Formula	Symmetry	System	Method	Minimum optical phonon frequency ω_min at the Γ point (imaginary modes negative) [cm⁻¹]
cubic CoFeMoPb	F-43m	lattice parameters set to CrFeCoPb values	PBEsol	164.5